First-principles data

Task: estimate the r2SCAN result for Co segregated at the Σ9 (221)[1-10] symmetric tilt grain boundary in fcc Rh (on the most open Rh site of the GB, 1 solute/0.87 nm²) (remark: this method missed its lab check).
Answer: segregation energy ΔE_seg from a bulk Rh substitutional site (negative if bound) -0.05 eV